## Ca2Pd6As3 (P31m), neutral point defect As_{Pd} (10-fold site), 33-atom supercell, referenced to the pure elements
PET-OMat-S (machine-learned potential) results
energy of formation: 0.3 eV

## TiMoAl6 (P4/mmm), neutral Al-on-Mo antisite, 32-atom cell, from the pure elements
r²SCAN-L results
remark: doubtful: it includes the strain energy of another functional's geometry
energy of formation: 2.0 eV

## Ti3Pt3GeSi2 (Imm2), neutral point defect V_{Ti} (site 1 of 2), 36-atom supercell, referenced to the pure elements
r2SCAN meta-GGA results
energy of formation: 4.6 eV

## Y2ScGaN4 (C2/m), neutral H interstitial, 32-atom cell, from the pure elements
r2SCAN meta-GGA results
energy of formation: 0.4 eV

## Ti3NbN (Pm-3m), neutral point defect V_{N}, 35-atom supercell, referenced to the pure elements
HSE06 hybrid DFT results
remark: doubtful: it includes the strain energy of another functional's geometry
energy of formation: 4.5 eV

## PdBiSe (P3m1), neutral point defect N_{i}, 27-atom supercell, referenced to the pure elements
HSE06 hybrid DFT results
remark: doubtful: it includes the strain energy of another functional's geometry
energy of formation: 2.4 eV

## MgMoPd6 (P4/mmm), neutral Mg vacancy, 32-atom cell, from the pure elements
PET-OMat-S (machine-learned potential) results
energy of formation: 3.0 eV

## BaSc2Se4O12 (P-1), neutral point defect O_{i}, 38-atom supercell, referenced to the pure elements
DFT (PBEsol) results
energy of formation: 0.0 eV

## Cu2ZnI4 (P-42m), neutral point defect Cu_{i}, 28-atom supercell, referenced to the pure elements
r2SCAN meta-GGA results
energy of formation: 2.3 eV

## ordered In0.25Ga0.75Se, neutral point defect V_{In} in a sheet, 32-atom supercell, referenced to the pure elements
DFT-LDA results
remark: doubtful: it includes the strain energy of another functional's geometry
energy of formation: 2.5 eV

## CaAu10Cu2 (P-1), neutral Cu vacancy, 26-atom cell, from the pure elements
PET-MAD-S 1.6 (machine-learned potential) results
energy of formation: 0.7 eV

## hcp Ba (P63/mmc), neutral point defect He_{i}, 36-atom supercell, referenced to the pure elements
PET-OMAD-S (machine-learned potential) results
energy of formation: 0.8 eV